Y₂RePt₃Si₄ in P4̄m2, #115 by MS0 → formation energy -0.9 eV/atom
Sc₄HfCd₅ in P4/mmm, #123 by MACE-MPA-0 (machine-learned potential) → formation energy -0.2 eV/atom
Be₂Zn₃S₃Te₂ in R3m, #160 by DFT-r2SCAN → formation energy -0.7 eV/atom
PtAuBi₂ in P3̄m1, #164 by RPA@r²SCAN → formation energy -0.2 eV/atom
Mg₂BeHg₉S₆Te₆ in Cm, #8 by PET-OMAD-S (machine-learned potential) → formation energy -0.3 eV/atom
ordered Zr₁.₅Ti₀.₅CPb in P3m1, #156 by SOGGA11 → formation energy -0.9 eV/atom
ZrNbNi₂Ge₂ in Pmn2₁, #31 by DFT-PBEsol → formation energy -0.7 eV/atom
Cd6HgTe7 in R3m by SG4 (remark: doubtful: it includes the strain energy of another functional's geometry) → formation energy -0.3 eV/atom
MoZr₅N₅ in C2/m, #12 by PET-OMAD-S (machine-learned potential) → formation energy -1.5 eV/atom
TiPtNiGa in F-43m by DFT-r2SCAN → formation energy -0.7 eV/atom
Ta₂Al₃ in I4/mmm, #139 by DFT-r2SCAN → formation energy -0.2 eV/atom; vs lab value: Ta2Al3 (phase not stated): formation enthalpy -94.6 kJ/mol, or -0.196 eV/atom (298 K, Knudsen effusion mass spectrometry)
Ag2NiSiTe4 in I-42m by DFT-PBEsol → formation energy 0.0 eV/atom
ZrNbMo₂S₈ in P6̄m2, #187 by r²SCAN+D3(BJ) → formation energy -1.2 eV/atom
Ge₂Si₅C in P3m1, #156 by DFT-HSE06 (remark: doubtful: it includes the strain energy of another functional's geometry) → formation energy 0.3 eV/atom
ordered BaMg₂Zn₀.₅Cd₀.₅Ni in P4mm, #99 by r²SCAN+rVV10 → formation energy 0.0 eV/atom
CrVNbN3 in I4mm by DFT-PBEsol (remark: doubtful) → formation energy -1.0 eV/atom
AgAu₈In₃ in R3m, #160 by PET-OMat-S (machine-learned potential) → formation energy -0.1 eV/atom
V2Al in Cmcm by DFT-HSE06 (remark: doubtful: it includes the strain energy of another functional's geometry) → formation energy -0.2 eV/atom
BaSnScNbO6 in R3m by DFT-PBEsol → formation energy -2.8 eV/atom
NbCoNi₂Al₄ in P4/mmm, #123 by DFT (LDA) (remark: doubtful: it includes the strain energy of another functional's geometry) → formation energy -0.5 eV/atom
LaAu2ZnGe in P4/nmm by DFT-r2SCAN → formation energy -0.7 eV/atom
Pb₃In₂Zn₂P₄ in P3̄m1, #164 by DFT-HSE06 (remark: doubtful: it includes the strain energy of another functional's geometry) → formation energy -0.1 eV/atom
Pb₂Cd₃S₃Se₂ in R3m, #160 by SOGGA (remark: doubtful: it includes the strain energy of another functional's geometry) → formation energy -0.4 eV/atom
Pb2ZnF6 in I4/mmm by DFT-HSE06 → formation energy -2.4 eV/atom